DFT results

ωB97X-D3(BJ) predicts that gaseous YCp3 (name: tris(cyclopentadienyl)yttrium) has a shortest centre–ligand Y–C bond distance of 2.644 Å, a largest Y–C separation between centre and ligand of 2.695 Å and a θ(Cp-Y-Cp) of 120 deg.
scalar-relativistic r2SCAN gives an isolated neutral I–Xe atom pair (lowest electronic state found, relative to the separated-atom limit) (remark: not checked against measurements) an E_int at R = 1.4 Å of 83.19 eV, an E_int at R = 1.5 Å of 59.79 eV, an E_int at R = 1.6 Å of 42.99 eV, an E_int at R = 1.8 Å of 22.71 eV, an E_int at R = 2 Å of 11.79 eV and an E_int at R = 2.2 Å of 5.996 eV.
r2SCAN on r2SCAN+rVV10 geometries gives an I atom (bonded to In; one of 3 alike) of gaseous indium triiodide (InI3) (isolated-molecule calculation) a Q_Bader of I (ground state) of -0.36 e and a Bader charge on I in the core-hole state, including the charge of the hole of 0.23 e.
PBE0-D3(BJ) predicts that gaseous Ge(NEt2)2 has a Ge-N bond distance, center to ligand of 1.846 Å, an IAO atomic charge at the Ge centre of 0.51 e and a Bader charge of the central Ge atom of 1.05 e.
RPBE//rev-vdW-DF2 gives the elementary step SiFCH3* → SiCH3* + F* on the Si-terminated (011) surface of MnP-type RhSi (axes b < a < c) (remark: not checked against measurements) a reaction energy for separately adsorbed reactants and products of -0.21 eV.
transition-state theory on ωB97M-V//r2SCAN+rVV10 gives bis(tert-butylimido)bis(dimethylamido)molybdenum adsorbed on methylated amorphous SiO2 (a model of SiOCH), with 2.8 Si-CH3 and 1.4 OH per nm² (1.45 nm² cell, gas at 10 Pa) (remark: not checked against measurements; one patch of a glass that a learned potential made; the slab may have a lower form) a log10 θ_eq of the intact molecule at 250 °C, neglecting reactions of -6.3.
r2SCAN on r2SCAN+rVV10 geometries predicts that intact adsorbed MeSO3H on bare Ru(0001) (coverage 0.99 per nm²) (remark: at best metastable, as a reacted form is lower) has a work function after adsorption of 3.48 eV.
RPBE//rev-vdW-DF2 predicts that the reaction HCOOH* → HCOO* + H* on Rh(111) precovered with 4.0 C per nm² (1.01 nm² cell) has an activation energy (E_a) relative to the adsorbed reactant state of 0.74 eV and a reverse E_a relative to isolated adsorbed products of 0.78 eV.
transition-state theory on optB88-vdW//r2SCAN+rVV10 predicts that the reaction [C4H4N]* + Ru(EtCp)2 → EtCp* + [C4H4N]Ru(EtCp)* (Ru(EtCp)2 = bis(ethylcyclopentadienyl)ruthenium) at a full inhibitor layer of pyrrole (bound by pyrrole → C4H4N* + ½ H2; 3.9 per nm²) on bare TiN(100) surface (1.78 nm² slab cell, gas phase at 10 Pa) (remark: not checked against measurements; from a constrained structure, not a true saddle; the constraint may raise the top; the product can fall back, so it assumes a further step that takes 1 s; with estimated vibrations) has a log10 of the net rate per site in s⁻¹ at 150 °C, ignoring competing reactions of -28.1, a log10 of the net rate per site in s⁻¹ at 250 °C, ignoring competing reactions of -25.4 and a log10 of the net rate per site in s⁻¹ at 350 °C, ignoring competing reactions of -23.5.
r2SCAN predicts that the 180° DW on (31-40) in wurtzite-type ZnO (an IDB* broken by a kink at every 3.5 cells, which steps forward by shifting these kinks along, with both directions across the polar axis strained by +4%) (remark: not checked against measurements) has a DW energy of 134.3 mJ/m², a ΔE‡ for a one-step displacement of the whole domain wall, per wall area of 32.5 mJ/m² and a domain-to-domain polarization change, ΔP of 135.1 μC/cm2.
scalar-relativistic r2SCAN predicts that an isolated neutral S–K atom pair (pair potential normalized to the Coulomb repulsion of the bare nuclei, lowest electronic state obtained) (remark: not checked against measurements) has a screening function of the repulsive pair potential at 1.6 Å of 0.00251, a screening function of the repulsive pair potential at 1.8 Å of 0.000895, a screening function of the repulsive pair potential at 2 Å of -0.000189 and a screening function of the repulsive pair potential at 2.2 Å of -0.000887.
a collision-limit estimate on CCSD(T)//PBE0-D3(BJ) gives the gas-phase reaction WBr6 → WBr5 + Br (remark: not checked against measurements; spin-orbit coupling is treated only roughly) a log10 of an upper bound on the high-pressure rate constant in s⁻¹ at 200 °C of 4.2, a log10 of an upper bound on the high-pressure rate constant in s⁻¹ at 300 °C of 6.5 and a log10 of an upper bound on the high-pressure rate constant in s⁻¹ at 400 °C of 8.2.
rev-vdW-DF2 gives an ordered monolayer of the thiol C4H10S (R-SH → RS* + ½ H2, R = butyl) on unmodified molybdenum (110) (packing density 3.58 molecules/nm², 1 per supercell) (remark: this kind of calculation missed its lab check; such tilts were far too large) a polar angle of the tail axis measured from the substrate normal of 63 deg.
scalar-relativistic Hartree-Fock gives an isolated neutral Zn–Y atom pair (lowest state found, impact parameter b = 0, vs. E_cm) (remark: not checked against measurements) an apsis of the collision at 1000 eV of 0.608 Å and an apsis of the collision at 3000 eV of 0.4248 Å.
RPBE//rev-vdW-DF2 gives loss of the Br ligand from Al(CH3CH(CH2)CH3)Br* to form Al(CH3CH(CH2)CH3)* and Br* on Al-terminated gamma-TiAl(110) (remark: this method puts whole depositions too far uphill) a reaction energy for separately adsorbed reactants and products of 0.01 eV.
optB88-vdW//r2SCAN+rVV10 predicts that the reaction HfCp2Me2 → Hf(C5H5)2Me* + Me* (HfCp2Me2 = bis(cyclopentadienyl)dimethylhafnium) on amorphous HfO2 with 6.7 OH per nm² (1.19 nm² cell) (remark: not checked against measurements; one patch of a glass that a learned potential made) has a reaction energy from the separated reactants to the adsorbed products of -1.03 eV.